SiC [F4̄3m], Ni substituting for Si at the Si core of a 90° Shockley partial, Burgers vector 1/6⟨112⟩, line along ⟨110⟩, glide plane (111), core structure: glide set, with the double-period reconstruction, one defect per 12.3 Å of line by dielectric-dependent r2SCAN hybrid on r2SCAN geometries (remark: the same calculation in r2SCAN missed its lab check in Si) → binding energy to the dislocation (positive = attractive) for a mid-gap Fermi level, charge state 0 at the core and -1 in the bulk 2.28 eV